Simulation summary

formula, system, method, isotropic ¹⁴N hyperfine coupling a [MHz], axial ¹⁴N hyperfine coupling b (A∥ = a + 2b) [MHz], quadrupole coupling eQVzz/h of ¹⁴N [MHz], field-gradient asymmetry η, net spin on the atom (in its Voronoi cell) [electrons], net s spin on the atom (in its PAW sphere) [electrons]
beta-Si3N4, "silicon vacancy defect, charge -3, spin 1/2, about Cs symmetry, nucleus: N with 2 Si at 1.66 Å, 2.64 Å from the atom with the most spin", HSE06, 41.2, 6.71, -1.79, 0.08, 0.137, 0.015